Au$_2$CuAsO$_4$ [P1] by HSE06 -> computed least direct gap 1.78 eV, computed band gap with spin-orbit coupling 1.49 eV, density 7.62 g/cm³, energy above competing phases 266 meV/atom
Sn$_2$Ga$_2$S$_5$ [Pna2$_1$] by HSE06 -> computed least direct gap 2.40 eV